Simulation summary

- Nb2W3Mo3 (Immm): r2SCAN meta-GGA permittivity at 633 nm (ε1) -2.7, permittivity at 633 nm (ε2) 24
- Sr₄MnSn₃O₁₂ (Im3̄m): r²SCAN+U Curie Weiss temperature -0.69 K
- RaBiO₂Br (Cmcm): r²SCAN+rVV10 shifted to the HSE06 gap refractive index at 589 nm (along a) 2.09, refractive index at 589 nm (along b) 2.02, refractive index at 589 nm (along c) 2.14
- CaTiTaIr₂ (I4̄m2): r2SCAN meta-GGA (remark: metallic, and in good metals electrons carry most of the heat) bulk over shear modulus 3.21, longitudinal sound speed 4.46 km/s, transverse sound speed 2.09 km/s, mean sound speed 2.36 km/s, Debye temperature 258 K, minimum lattice thermal conductivity 0.65 W/(m K)
- Mg₂HfIr₃ (Cmmm): r2SCAN meta-GGA (remark: metallic, and in good metals electrons carry most of the heat) bulk over shear modulus 1.90, longitudinal sound speed 4.64 km/s, transverse sound speed 2.58 km/s, mean sound speed 2.87 km/s, Debye temperature 342 K, minimum lattice thermal conductivity 0.87 W/(m K)
- HfCoRuGa (F4̄3m): r2SCAN meta-GGA states at Fermi level with spin-orbit coupling 0.08 per eV per atom
- PdPt2In4 (R-3m): r2SCAN meta-GGA width of hyperbolic range 0.00 eV, mean interband ε2 from 800 to 2500 nm 40
- Rb₃CaPb₂Br₉ (P3̄m1): HSE06 hybrid DFT calculated band gap 3.6 eV
- PbZrO3 (I4/mcm): r2SCAN meta-GGA mean Bader basin volume (Pb) 20.5 Å³, mean Bader basin volume (Zr) 9.8 Å³, mean Bader basin volume (O) 13.5 Å³
- NaNi₄P₃ (P4/mmm): r2SCAN meta-GGA field gradient Vzz (Na) -0.25 ×10²¹ V/m², field gradient's asymmetry (Na) 0.00, quadrupole coupling size (Na) 0.625 MHz, highest NQR line (Na) 0.313 MHz, field gradient Vzz (Ni) -2.61 ×10²¹ V/m², field gradient's asymmetry (Ni) 0.67
- HfPdAg (Cmcm): r2SCAN meta-GGA volume 18 Å³ per atom
- ordered Rb₀.₇₅K₀.₂₅Cl (Pm3̄m): r²SCAN+rVV10 mean electron mass 0.44 electron masses